Computed values

## L21 Ni2VGa
vdW-DF-cx results
net moment: 0.0 μB/atom